We ran optB88-vdW//rev-vdW-DF2 on the reaction Al(CH3)3* → Al(CH3)2* + CH3* on Al-terminated RuAl(100) precovered with 2.5 acac per nm² (1.61 nm² cell, acac: acetylacetonate) (remark: the same calculation in rev-vdW-DF2 missed its lab check on clean surfaces' barriers; it binds differently on the clean surface; the clean surface's cell may differ in width) and found that its change in transition-state energy from the clean surface, with both energies relative to the gas is 0.42 eV. When the reaction Ru(C2H5)Cp(CO)2* + O* → Ru(cyclo[CCHCHCHCH])(C2H5)(CO)2* + OH* on Ru(0001) precovered with 5.0 O per nm² (1.59 nm² cell) is calculated with RPBE//rev-vdW-DF2 (remark: the clean surface's cell may differ in width), the change in transition-state energy from the clean surface, with both energies relative to the gas is 0.95 eV. We ran rev-vdW-DF2 on the reaction Ni(acac)* → Ni* + acac* on Al/Ni-terminated NiAl(110) precovered with 12.8 Al per nm² (0.94 nm² cell, acac: acetylacetonate) (remark: this method missed its lab check on clean surfaces' barriers; it binds differently on the clean surface) and found that its change in transition-state energy from the clean surface, with both energies relative to the gas is -2.33 eV. We ran r²SCAN+rVV10//rev-vdW-DF2 on the reaction Rh(acac)(cod)* → Rh(cod)* + acac* on Rh(111) precovered with 0.6 acac per nm² (1.57 nm² cell, acac: acetylacetonate, cod: 1,5-cyclooctadiene) (remark: the same calculation in rev-vdW-DF2 missed its lab check on clean surfaces' barriers; DFT didn't follow the whole path; the slab's lower magnetic state isn't used; the clean surface's value is doubtful) and found that its change in transition-state energy from the clean surface, with both energies relative to the gas is 0.00 eV. We ran optB88-vdW//rev-vdW-DF2 on the elementary step MoCl₅* → MoCl₄* + Cl* on B-covered Mo(110) with 23.2 preadsorbed B atoms per nm² (lateral cell area: 1.12 nm²) (remark: the same calculation in rev-vdW-DF2 missed its lab check on clean surfaces' barriers; the clean surface's value is doubtful; the saddle is mainly another motion than the bond's breaking; it binds differently on the clean surface; further bonds break past the saddle) and found that its change in transition-state energy from the clean surface, with both energies relative to the gas is 5.08 eV. When the reaction Ir(MeCp)(chd)* → Ir(cyclo[CH2CHCHCHCHCH])(MeCp)* + H* on Ir(111) precovered with 7.4 O per nm² (1.61 nm² cell, chd: 1,3-cyclohexadiene) is calculated with optB88-vdW//rev-vdW-DF2 (remark: the same calculation in rev-vdW-DF2 missed its lab check on clean surfaces' barriers), the change in transition-state energy from the clean surface, with both energies relative to the gas is -0.14 eV. We ran RPBE//rev-vdW-DF2 on the reaction SiH3N(CH3)2* → N(CH3)2* + SiH3* on Si-terminated tetragonal MoSi2(112) precovered with 12.1 O per nm² (lateral cell area: 1.24 nm²) (remark: the layer has a lower arrangement that the search missed; the surface itself rearranges; may include a further rebuilding of the surface) and found that its change in transition-state energy from the clean surface, with both energies relative to the gas is 1.04 eV. We ran rev-vdW-DF2 on the surface reaction Al(C₂H₅)₃(a) → Al(C₂H₅)₂(a) + C₂H₅(a) on Al-terminated θ-CuAl₂(001) prefunctionalized with 2.2 acac groups/nm² (1.83 nm² cell, acac: acetylacetonate) (remark: this method missed its lab check on clean surfaces' barriers; the layer has a lower arrangement that the search missed; the surface itself rearranges; the layer rearranges into a higher form than its reference, and a lower one may exist; only an estimate, as no saddle converged; it binds differently on the clean surface; the clean surface's cell may differ in width) and found that its change in transition-state energy from the clean surface, with both energies relative to the gas is 0.77 eV. When the reaction SiCl* + H* → HCl* + Si* on Co/Si-terminated CoSi(100) precovered with 16.2 Si per nm² (lateral cell area: 1.17 nm²) is calculated with r²SCAN+rVV10//rev-vdW-DF2 (remark: the same calculation in rev-vdW-DF2 missed its lab check on clean surfaces' barriers; the barrier may be far too high, as the path may not begin at the reactant's lowest pose; the surface itself rearranges; the layer rearranges into a lower form than its reference; the layer is metastable; the slab's lower magnetic state isn't used; it binds differently on the clean surface), the change in transition-state energy from the clean surface, with both energies relative to the gas is 0.44 eV. When the reaction CO* → C* + O* on Si-terminated C54-TiSi2(111) precovered with 13.2 Si per nm² (lateral cell area: 1.36 nm²) is calculated with rev-vdW-DF2 (remark: this method missed its lab check on clean surfaces' barriers; the surface itself rearranges; the search may have missed a lower arrangement of the layer; the clean surface's value is doubtful), the change in transition-state energy from the clean surface, with both energies relative to the gas is -0.10 eV.